Computed values

Formula; Symmetry; Case; Functional; Remark; Result
isolated H⁰–Xe⁰ atom pair; -; lowest electronic state found, relative to the separate atoms; scalar-relativistic MP2; not checked against measurements; "pair potential V(r) at r = 2 Å 0.710 eV; pair potential V(r) at r = 2.2 Å 0.417 eV; pair potential V(r) at r = 2.4 Å 0.238 eV; pair potential V(r) at r = 2.6 Å 0.129 eV; pair potential V(r) at r = 2.8 Å 0.065 eV"
amorphous In-Ga-Zn oxide (In:Ga:Zn = 1:3:6); -; Zn atom (bonded to 4 O at 1.93 to 2.03 Å), defect-free, quenched sample 2; HSE06 on r²SCAN geometries; "such values missed their lab check; a learned potential made the glass; the sign means little, as η is near 1"; ⁶⁷Zn quadrupolar coupling constant C_Q -15.2 MHz
NiCl₂ (101̄4); -; ligand transfer Cl* + Si(CH3)3(NMe2) → NMe2* + SiCl(CH3)3, which hands NMe2 to a top Ni atom (originally bonded to 5 Cl), 1.44 nm² cell; r²SCAN+rVV10; "not checked against measurements; includes a rearrangement after desorption; its electronic state is in doubt"; energy to desorb the gaseous product -0.56 eV
amorphous In-Zn-O with In:Zn = 1:2; -; "O atom (bonded to 2 In and 1 Zn; 3.78 Å from the defect) at interstitial H (charge +1; as a hydroxyl; nearest metals Zn at 2.5 Å, In at 2.5 Å, In at 2.7 Å, In at 2.7 Å and In at 2.8 Å)"; HSE06 on r²SCAN geometries; "such values missed their lab check; a learned potential made the glass"; ¹⁷O quadrupolar coupling constant C_Q 4.83 MHz
wet-etch reaction in which HF in water breaks the Si-Si bond of silicon modeled as a Si(SiH₃)₂F-SiH₃ cluster; -; 3 further explicit waters, etchant at 1 mol/L, associative path; DLPNO-CCSD(T)/CBS//B3LYP-D4 plus ωB97M-V/SMD solvation; "this method missed its lab check; the vibrations don't confirm a saddle"; "Gibbs free energy barrier at 25 °C (largest rise from the reactants or any preceding minimum) 105.0 kJ/mol; log10 of the per-bond transition state theory rate in s⁻¹ at 25 °C in 1 M etchant -5.6"
TiO₂ in its rutile form; -; (100) film clamped to the lattice of SnO2, space group Pnn2, the ideal rutile cell's axes, single domain at 0 K and fixed strain; DFT (LDA); "the same calculation in r2SCAN+rVV10 missed its lab check; the cell is polar, so this may be a frozen ferroelectric's response; undoped rutile TiO2 comes out much too soft"; "isotropic average of the static dielectric tensor 47.7; static out-of-plane permittivity 47.1; a-axis static dielectric constant 47.1; total (electronic + ionic) dielectric constant along b 67.4; static dielectric constant along c 28.7"
α-cristobalite SiO₂(101) surface with 4.9 single silanols/nm²; -; "etch step (*O)2Si(OH)2 + H2O(g) + NH3(g) → (*O)Si(OH)3 + *OH + NH3(g) (H2O breaking the Si-O back bond, with NH3 as the proton's relay; once the site has reacted with 1 H2O), 1.63 nm² cell"; HSE06-D3(BJ)//r²SCAN+rVV10 with a ωB97M-V cluster correction; "r2SCAN+rVV10 missed its lab check on barriers; a better way to the gas may need less; a higher saddle may lie on the way; the saddle covers only a later part of the step"; ΔE_overall (maximum of later-state minus earlier-state energy, incl. desorption) 1.19 eV
aqueous conversion of [In(C5H7O2)(H2O)4]²⁺ (octahedral, singlet, ligand bound by 2 carbonyl O) to [In(C5H7O2)(H2O)5]²⁺ (capped trigonal prismatic, singlet, ligand bound by 2 carbonyl O); -; "balanced by liquid water; ligand, in any protonation state: acetylacetonate"; LC-ωPBE-D3(BJ)/SMD//B3LYP-D4 with no outer waters; "not checked against measurements; a structure keeps a stray imaginary mode"; ΔG°(25 °C) 22.7 kJ/mol
cubic AlAs; -; substitutional Pd on the Al site; DFT (r2SCAN); -; "d_NN(Pd–As) at q = -2 2.46 angstrom; off-centre displacement of the Pd atom at charge -2 0.04 angstrom"
oxygen vacancy (V_O) close to the interface between amorphous Al₂O₃ and amorphous InGaZn₄O₇; -; 6.7 Å into the amorphous InGaZn4O7 from interface 2, at a site bonded to 1 Ga + 1 In + 1 Zn; DFT (r2SCAN); "one site in one model; not converged with the cell's size; a lower structure may be missing; the same calculation in HSE06 missed its lab check"; effective correlation energy U (negative for negative-U behavior), charge state +1 -0.52 eV
conversion of adsorbed cyclo[CCCHCHCH] to adsorbed CHCHCHCC on NiSi(111) terminated by both Ni and Si; -; -; RPBE//rev-vdW-DF2; the surface itself rearranges; activation energy from the adsorbed reactant 2.29 eV
the reaction Ru(EtCp)* → Ru(cyclo[C(CH2CH2)CHCHCHCH])* + H* on Ru(10-11); -; -; RPBE//rev-vdW-DF2; this method puts whole depositions too far uphill; reaction energy with each species adsorbed separately 0.11 eV
gaseous Si(CH3)3(OC(CF3)(CHC(CF3)(O))); -; -; PBE0-D3(BJ); -; "nearest-neighbor C-H distance 1.080 angstrom; length of the longest C-H bond 1.09 angstrom; nearest-neighbor Si-C distance 1.850 angstrom; length of the longest Si-C bond 1.86 angstrom; R(Si-O) 1.71 angstrom; nearest-neighbor C-O distance 1.210 angstrom"
gaseous SiCl3(OPh); -; name: trichloro(phenoxy)silane; ωB97X-D3(BJ); -; "Hirshfeld charge on Si 0.41 e; lowest Cl Hirshfeld atomic charge -0.10 e; most positive Hirshfeld charge on a single Cl atom -0.09 e; Hirshfeld charge on the phenoxo ligand -0.13 e"
ordered Hf₀.₅Zr₀.₅O₂; Pc; Mn diffusing interstitially, an ordered alloy, path: the lowest for long-range travel along one line, charge +3; DFT (r2SCAN); "a rival form or path lies close; not checked against measurements"; migration volume ΔV_m = ∂E_m/∂P 4.1 Å^3
Cl on O's site in amorphous In-Ga oxide (In:Ga = 2:1); -; at an O site originally bonded to Ga at 1.87 Å, Ga at 1.89 Å, In at 2.41 Å, In at 2.47 Å, Fermi level at the conduction band minimum, against ½Cl2 and ½O2; HISS; "a learned potential made the glass; not checked against measurements; one site in one model"; "defect formation energy, q = +1 2.72 eV; defect formation energy, q = -1 3.53 eV"
gas-phase dissociative electron attachment e⁻ + CH2=CHCN → C2H3 + CN⁻; -; parent molecule: acrylonitrile; B2GP-PLYP-D3(BJ)//ωB97X-D3(BJ); not checked against measurements; thermochemical threshold at 0 K 1.83 eV
bare Si(100), with buckled dimers (p(2×2)) versus methylated amorphous SiO2 (a model of SiOCH), with 2.8 Si-CH3 and 1.4 OH per nm²; -; initial uptake of SiCl4 with no inhibitor, precursor at 10 Pa; transition-state theory on optB88-vdW//r²SCAN+rVV10 (no better than guessing on published processes); "r2SCAN+rVV10 missed its lab check on sticking probabilities; first steps on ideal surfaces, not a film's selectivity; one patch of a glass that a learned potential made; the slab may have a lower form; this approach missed its lab check on selectivity; uptake on bare Si may be too low"; "log10 of the ratio of the uptake rate on bare Si to that on SiOCH at 400 °C 5.6; log10 of the ratio of the uptake rate on bare Si to that on SiOCH at 500 °C 5.0; log10 of the ratio of the uptake rate on bare Si to that on SiOCH at 600 °C 3.7"
ZrO₂; Pca2₁; Ni interstitial; r²SCAN with HSE06 band edges; "a lower state may be missing; less sure for a partly filled d or f shell; the host's gap may be too narrow"; "E(4+/3+) - E_VBM 0.82 eV; E_CBM - E(4+/3+) 4.68 eV; E(3+/2+) - E_VBM 1.22 eV; E_CBM - E(3+/2+) 4.28 eV; E(2+/+) - E_VBM 2.52 eV; E_CBM - E(2+/+) 2.98 eV"
bare (0001)-oriented α-Al₂O₃ substrate; -; "reaction HfCl3* → HfCl2* + Cl* (further dissociation; following HfCl4 → HfCl3* + Cl*; the grafted Hf is bonded to three O of the surface), 1.37 nm² cell"; r²SCAN+rVV10; -; "Bader partial charge of the reacting oxygen atom at the transition state -1.72 e; Bader partial charge of the reacting aluminum atom at the transition state 2.55 e; Bader partial charge of the reacting hafnium atom at the transition state 2.56 e; Bader partial charge of the reacting chlorine atom at the transition state -0.83 e"
baddeleyite-type HfO₂; -; O interstitial next to an O interstitial, charge -1, spin 1/2, about C1 symmetry, nucleus: O with 2 O at 2.01 to 2.27 Å and 3 Hf at 2.09 to 2.36 Å, part of the defect and with the most spin; r²SCAN on HSE06 geometries; "this charge is never the stable one; in a test radical the isotropic part was over 25% off the all-electron value"; "¹⁷O isotropic hyperfine coupling constant -86.6 MHz; uniaxial hyperfine constant b of the oxygen-17 nucleus (A∥ = a + 2b) -90.0 MHz"
clean Mo(110); -; ordered monolayer of the phosphonic acid C18H39O3P (R-PO(OH)2 → RPO3H* + ½ H2, R = octadecyl); rev-vdW-DF2; this kind of calculation missed its lab check; surface density that minimises the energy per adsorbed molecule (3.58, 4.09 and 4.77 compared) 4.77 molecules/nm²
β-Ga₂O₃; -; substitutional Al on the Ga site next to a Ga interstitial, charge +3, on the Ga site with 4 O at 1.84 to 1.87 Å; DFT (r2SCAN); such values missed their lab check, which had only other elements; "initial-state Ga 2p core-level binding energy shift relative to the pristine crystal for an atom 1.5 Å from the defect center 1.91 eV; initial-state Ga 2p core-level binding energy shift relative to the pristine crystal for an atom 3.0 Å from the defect center 0.77 eV; initial-state Ga 2p core-level binding energy shift relative to the pristine crystal for an atom 3.5 Å from the defect center 1.98 eV; initial-state E_B(defective) − E_B(pristine) for Ga 2p, averaged over 2 atoms 3.6 Å from the defect center 0.81 eV; initial-state Ga 2p core-level binding energy shift relative to the pristine crystal for an atom 3.9 Å from the defect center 1.56 eV"
C dangling bond (backed by three C, a C on a Si site of the top layer) with added F near the interface of SiO2 on the polar faces of 4H-SiC (model 4); -; 1.1 Å into the 4H-SiC from interface 1, the Si face, (0001), of 4H-SiC against SiO2; hybrid DFT (HSE06); "one site in one model; the site was built around H, so may be tight; a lower structure may be missing; not checked against measurements"; "passivation energy E_pass vs. F₂ molecules at E_F = E_v + E_g/2 of 4H-SiC (exothermic if negative) -3.63 eV; passivation reaction energy (negative if exothermic) from HF, releasing 1/2 H2 (Fermi level at mid-gap of 4H-SiC) -0.73 eV"